Simulation summary

| Formula | Space group | Theory | Result |
|---|---|---|---|
| Mg2ZrPd | F-43m | r2SCAN | average QTAIM charge of Mg 1.37 e; average QTAIM charge of Zr 0.88 e; average QTAIM charge of Pd -3.63 e |
| SrZn₃Sn₃ | R-3m | r2SCAN | average QTAIM charge of Sr 1.35 e; average QTAIM charge of Zn -0.06 e; average QTAIM charge of Sn -0.39 e |
| ZrPdIn | P-62m | r2SCAN | average QTAIM charge of Zr 1.59 e; average QTAIM charge of Pd -1.45 e; average QTAIM charge of In -0.13 e |
| Y₅Ni₂Te₂ | Cmcm | r2SCAN+rVV10 | average QTAIM charge of Y 1.35 e; average QTAIM charge of Ni -1.77 e; average QTAIM charge of Te -1.61 e |